We ran GFN1-xTB (tight binding) on Al₄GaInP₆ (P3m1) and found that its bulk modulus is 70 GPa.